DFT results

AlCrS3 (space group Cmc21, orthorhombic) was studied in r2SCAN+rVV10, where its exfoliation energy equals 18.7 meV/Å², its exfoliation energy equals 39 meV/atom, its layer ionisation energy equals 6.75 eV and its layer electron affinity equals 5.07 eV. Within r2SCAN+rVV10, KH7C3O3 (space group C2/m, monoclinic) is found to have an exfoliation energy of 12.4 meV/Å², an exfoliation energy of 12 meV/atom, a layer ionisation energy of 5.04 eV and a layer electron affinity of 0.64 eV. Within r2SCAN+rVV10, Bi2CuF12 (space group P-1) is found to have an exfoliation energy of 21.3 meV/Å², an exfoliation energy of 34 meV/atom and a layer ionisation energy of 8.99 eV. Within r2SCAN+rVV10, AgTe5 (space group Cmcm, orthorhombic) is found to have an exfoliation energy of 29.6 meV/Å², an exfoliation energy of 129 meV/atom, a layer states at Fermi level of 0.44 per eV per atom, a layer work function of 4.95 eV and a layer thickness between outermost nuclei of 4.22 Å. MoTeS (space group R3m, rhombohedral) was studied in r2SCAN+rVV10, where its exfoliation energy equals 29.0 meV/Å², its exfoliation energy equals 94 meV/atom, its layer step in vacuum level equals 1.52 eV and its layer thickness between outermost nuclei equals 3.35 Å. Within r2SCAN+rVV10, Sn2TeS3 (space group C2/m, monoclinic) is found to have an exfoliation energy of 16.3 meV/Å², an exfoliation energy of 67 meV/atom and a layer ionisation energy of 6.21 eV. ZnSbO2Cl (space group P21/m, monoclinic) was studied in r2SCAN+rVV10, where its exfoliation energy equals 35.6 meV/Å², its exfoliation energy equals 101 meV/atom, its exfoliation energy without relaxing the layer equals 44.4 meV/Å² and its layer ionisation energy equals 7.62 eV. Within r2SCAN+rVV10, Ni2VTeSe2 (space group P21/m, monoclinic) is found to have an exfoliation energy of 22.8 meV/Å², an exfoliation energy of 68 meV/atom, an exfoliation energy from a better stacking of 24.0 meV/Å², a layer states at Fermi level of 0.30 per eV per atom and a layer work function of 5.02 eV. AuAlTe (space group C2/m, monoclinic) was studied in r2SCAN+rVV10, where its exfoliation energy equals 20.3 meV/Å², its exfoliation energy equals 82 meV/atom and its exfoliation energy without relaxing the layer equals 24.6 meV/Å². ZrTiTe4 (space group P2/m) was studied in r2SCAN+rVV10, where its exfoliation energy equals 21.9 meV/Å², its exfoliation energy equals 96 meV/atom, its layer states at Fermi level equals 0.35 per eV per atom, its layer work function equals 4.98 eV and its layer thickness between outermost nuclei equals 3.54 Å. CrTa2F12 (space group P-1, triclinic) was studied in r2SCAN+U+rVV10, where its exfoliation energy equals 17.3 meV/Å², its exfoliation energy equals 28 meV/atom and its layer ionisation energy equals 6.11 eV. Within r2SCAN+rVV10, Mn2Se2S (space group R-3m, rhombohedral) is found to have an exfoliation energy of 22.7 meV/Å², an exfoliation energy of 50 meV/atom, a layer states at Fermi level of 0.27 per eV per atom and a layer work function of 5.66 eV. Within r2SCAN+rVV10, GeAsP (space group C2) is found to have an exfoliation energy of 16.9 meV/Å², an exfoliation energy of 72 meV/atom, an exfoliation energy from a better stacking of 24.0 meV/Å² and a layer ionisation energy of 5.76 eV. PtV2Se6 (space group C2/m, monoclinic) was studied in r2SCAN+rVV10, where its exfoliation energy equals 23.3 meV/Å², its exfoliation energy equals 84 meV/atom, its layer work function equals 5.58 eV, its layer thickness between outermost nuclei equals 3.29 Å and its layer spacing in the crystal equals 5.73 Å. CaTi8S16 (space group P-3m1, trigonal) was studied in r2SCAN+rVV10, where its exfoliation energy equals 23.8 meV/Å², its exfoliation energy equals 38 meV/atom, its layer states at Fermi level equals 0.45 per eV per atom, its layer work function equals 5.60 eV and its layer thickness between outermost nuclei equals 9.65 Å. YInSe3 (space group R3m, rhombohedral) was studied in r2SCAN+rVV10, where its exfoliation energy equals 24.0 meV/Å², its exfoliation energy equals 71 meV/atom, its layer step in vacuum level equals 2.00 eV, its layer thickness between outermost nuclei equals 6.76 Å and its layer strain when freed equals 0.0 %. Within r2SCAN+rVV10, LaYNBr3 (space group C2/m, monoclinic) is found to have an exfoliation energy of 13.7 meV/Å², an exfoliation energy of 46 meV/atom, a layer ionisation energy of 6.20 eV and a layer electron affinity of 3.88 eV. NaTcCl4 (space group P-1, triclinic) was studied in r2SCAN+rVV10, where its exfoliation energy equals 13.4 meV/Å², its exfoliation energy equals 53 meV/atom, its layer ionisation energy equals 7.56 eV and its layer electron affinity equals 5.72 eV. Within r2SCAN+U+rVV10, TiBrCl (space group Pmn21, orthorhombic) is found to have an exfoliation energy of 12.3 meV/Å², an exfoliation energy of 51 meV/atom, a layer ionisation energy of 5.28 eV and a layer electron affinity of 3.13 eV. Within r2SCAN+rVV10, CrS2 (space group R-3m, rhombohedral) is found to have an exfoliation energy of 19.9 meV/Å², an exfoliation energy of 71 meV/atom, an exfoliation energy without relaxing the layer of 39.0 meV/Å², a layer states at Fermi level of 0.71 per eV per atom and a layer work function of 6.45 eV. Li2Cu2PaTe4 (space group C2/m, monoclinic) was studied in r2SCAN+rVV10, where its exfoliation energy equals 17.1 meV/Å², its exfoliation energy equals 60 meV/atom and its exfoliation energy from a better stacking equals 28.4 meV/Å². Within r2SCAN+rVV10, Ta2NbTe6 (space group C2/m, monoclinic) is found to have an exfoliation energy of 24.4 meV/Å², an exfoliation energy of 96 meV/atom, an exfoliation energy from a better stacking of 26.0 meV/Å², a layer states at Fermi level of 0.52 per eV per atom and a layer work function of 4.98 eV. TiNbSe4 (space group P2/m, monoclinic) was studied in r2SCAN+rVV10, where its exfoliation energy equals 20.8 meV/Å², its exfoliation energy equals 74 meV/atom, its exfoliation energy from a better stacking equals 23.4 meV/Å², its layer states at Fermi level equals 0.41 per eV per atom and its layer work function equals 5.20 eV. Nb2IrS6 (space group C2/m) was studied in r2SCAN+rVV10, where its exfoliation energy equals 21.4 meV/Å², its exfoliation energy equals 69 meV/atom, its layer states at Fermi level equals 0.16 per eV per atom, its layer work function equals 5.10 eV and its layer thickness between outermost nuclei equals 3.18 Å.